First-principles data

crystal & space group & system & functional & result \\
\hline
Ti$_4$HfPb$_5$O$_{15}$ & Cm, no. 8 & neutral vacant oxygen site (Va$_{O}$), under oxygen-rich conditions & r2SCAN+U & defect formation energy 5.41 eV \\
Ba16Zr12Ti3SiO48 & I4mm & - & r2SCANh & energy of formation -3.53 eV per atom \\